{"formula": "HgCuBr2", "sg": "P-4m2, #115", "xc": "PBE+D3(BJ)", "mass density [g/cc]": 6.833, "mean nearest-neighbour (NN) spacing [Å]": 2.833, "cell parameter a [Å]": 3.992, "c-axis lattice parameter [Å]": 6.466, "mean distance between the mercury site and the 8 closest atoms [Å]": 2.833}
{"formula": "Cu3Co", "sg": "P4/mmm, #123", "xc": "GGA-PBE", "mass density [g/cc]": 8.811, "mean nearest-neighbour (NN) spacing [Å]": 2.494, "cell parameter a [Å]": 4.271, "c-axis lattice parameter [Å]": 2.579, "mean distance between the copper site and the 8 closest atoms [Å]": 2.494}
{"formula": "B1 zirconium carbide", "xc": "GGA-PBEsol", "mass density [g/cc]": 6.739, "mean nearest-neighbour (NN) spacing [Å]": 2.334, "cell parameter a [Å]": 4.668, "mean distance between the zirconium site and the 6 closest atoms [Å]": 2.334, "experiment": "density = 6.66 g/cm³ (face-centred cubic, theoretical density), a = 4.68 Å (fcc)"}
{"formula": "HoAgTe2", "sg": "I41/amd, #141", "xc": "GGA-PBEsol", "mass density [g/cc]": 7.903, "mean nearest-neighbour (NN) spacing [Å]": 3.008, "cell parameter a [Å]": 6.016, "c-axis lattice parameter [Å]": 12.26, "mean distance between the tellurium site and the 6 closest atoms [Å]": 3.027, "experiment": "HoAgTe2 (trigonal, CuScS2 type, P3m1): density = 7.8 g/cm³ (X-ray)"}
{"formula": "Ge3P4", "sg": "P63/m, #176", "xc": "GGA-PBEsol", "mass density [g/cc]": 3.519, "mean nearest-neighbour (NN) spacing [Å]": 2.340, "cell parameter a [Å]": 9.871, "c-axis lattice parameter [Å]": 3.823, "mean distance between the phosphorus site and the 3 closest atoms [Å]": 2.356}
{"formula": "TaNSe", "sg": "C2/m, #12", "xc": "r²SCAN", "mass density [g/cc]": 7.426, "mean nearest-neighbour (NN) spacing [Å]": 2.116, "cell parameter a [Å]": 13.21, "unit-cell parameter b [Å]": 3.825, "c-axis lattice parameter [Å]": 9.721, "lattice angle β of the conventional cell [°]": 93.95}
{"formula": "Hf2ZrSnS8", "sg": "I-42m, #121", "xc": "r²SCAN", "mass density [g/cc]": 5.490, "mean nearest-neighbour (NN) spacing [Å]": 2.480, "cell parameter a [Å]": 6.179, "c-axis lattice parameter [Å]": 13.05, "mean first-shell distance at the S site [Å]": 2.565}
{"formula": "Li2CdSn", "sg": "Fm-3m, #225", "xc": "GGA-PBEsol", "mass density [g/cc]": 5.624, "mean nearest-neighbour (NN) spacing [Å]": 2.864, "cell parameter a [Å]": 6.614, "mean distance between the tin site and the 8 closest atoms [Å]": 2.864}